Simulation summary

Formula, Case, Method, Remark, Result
"GeH2(SiH3)-SiH3 + OH⁻ + N(CH3)4⁺ reaction (aqueous, Ge-Si cleavage, SiGe cluster model)", "3 additional explicit water molecules, 1 M preassociated etchant, direct pathway without adduct formation", ωB97M-V/SMD//B3LYP-D4, "this method missed its lab check; no saddle was found, so a constrained structure stands in for it", "electronic energy of the first transition state relative to the separated reactants (Ge-O forms, Ge-Si breaks and H transfer) 54.3 kJ/mol"
the aqueous cleavage of the Ge-H bond of Ge(GeH3)3-H (a cluster model of germanium) by OH⁻, "3 further explicit waters, etchant at 1 mol/L, direct path with no adduct", ωB97M-V/SMD//B3LYP-D4, "this method missed its lab check; no saddle was found, so a constrained structure stands in for it", electronic energy of the first transition state relative to the separated reactants (Ge-O forms and Ge-H breaks) 74.3 kJ/mol
Ge–S bond oxidation in GeH2(OH)-SGeH3 (GeS2 cluster model) by aqueous H2O2, "reactants plus 3 explicit H2O, etchant conc. 1 M, multistep oxidative route", ωB97M-V/SMD//B3LYP-D4, "this method missed its lab check; probably too high, as this functional overestimates saddles with a long O-O bond", "electronic energy of the first transition state relative to the separated reactants (S-O forms, O-O breaks and 2 H transfers) 112.5 kJ/mol"
the aqueous cleavage of the Si-O bond of SiF3-OSi(NH2)3 (a cluster model of silicon oxynitride) by HF, "3 further explicit waters, etchant at 1 mol/L, associative path", ωB97M-V/SMD//B3LYP-D4, "this method missed its lab check; no saddle was found, so a constrained structure stands in for it", electronic energy of transition state 1 (silicon–oxygen bond formation) referenced to the infinitely separated reactants -50.9 kJ mol⁻¹